Calculated properties

VSnS4, 2D sheet | LDA | spin polarisation near the Fermi level 24.92 % | largest spin moment on one atom 0.439 μB
delafossite PdCoO2 in R-3m, #166, neutral V_{Co}, 28-atom cell | PBE | spin polarisation near the Fermi level -15.05 % | net spin moment of the cell 2.166 μB | largest spin moment on one atom 0.204 μB
CoFe, (100) film, about 8 Å thick | PBE+rVV10L (remark: doubtful) | spin polarisation near the Fermi level -64.83 %
Fe3Ni2 in C2/m, #12, (100) surface, 11.3 Å film | PBEsol (remark: doubtful) | spin polarisation near the Fermi level -42.29 %
Fe2O3 in R-3c, #167, (10-11) surface, 5.8 Å film | r2SCAN | spin polarisation near the Fermi level 18.86 % | largest spin moment on one atom 2.939 μB
IrPtAg2 in Pmm2, #25 | PBE | spin polarisation near the Fermi level -4.09 % | largest spin moment on one atom 0.171 μB
V6AlSb in Pm-3, #200, neutral v_{Al}, 32-atom cell | PBE (remark: doubtful) | spin polarisation near the Fermi level -6.02 %
calcite-type FeBO3 in R-3c | PBEsol (remark: not the ground state) | spin polarisation near the Fermi level -41.11 % | largest spin moment on one atom 3.848 μB; vs expt.: ordered moment 4.7 μB (for Fe, 77 K)
MnTe2 in Fd-3m, #227, (001) surface, 5.5 Å film | PBE | spin polarisation near the Fermi level 73.55 % | largest spin moment on one atom 3.246 μB
tetrataenite (NiFe), (110) surface, 5.2 Å film | WC (remark: doubtful) | spin polarisation near the Fermi level -57.76 %
CdCoTe2 in R3m, (11-20) surface, 6.4 Å film | PBEsol (remark: not the ground state; doubtful) | spin polarisation near the Fermi level -31.45 %
half-Heusler NiMnSb in F-43m, #216, Cu_{Ni}, 25% Cu | PW91 (remark: doubtful: the average over energy may be far from the value at the Fermi level itself, and can even change the other way) | spin polarisation near the Fermi level 51.84 %